F<sub>2</sub> on bare C54-phase TiSi<sub>2</sub>(001), coverage 0.64 per nm², reacted: split into 2 × F (on Ti), 1 F-F bond opened / rev-vdW-DF2 (remark: not checked against measurements; the thin slab distorts; the surface is metastable, as it has a lower form) / reactive adsorption energy from the gas (negative if exothermic): -9.31 eV
ZnEt2 adsorbed on chlorinated rutile TiO2(110), with 2.6 terminal Cl and 2.6 bridging Cl per nm², coverage 0.87 per nm², reacted: split into Zn (on Cl and O) and C4H10 (unbound), 2 Zn-C bonds opened and 1 C-C bond formed / HSE06-D3//r²SCAN+rVV10 (remark: not checked against measurements; electrons probably enter the slab's conduction band, so it's sensitive to the cell and method; depends on the slab's thickness; other products may be lower) / reactive adsorption energy from the gas (negative if exothermic): -2.73 eV